Computed values

[r2SCAN meta-GGA] triclinic Ra3BaBi2O9 in No. 2, spin-paired calculation: volume = 18.1 Å³/atom
[r2SCAN+U] MnFeO3 in P-1: volume = 10.2 Å³/atom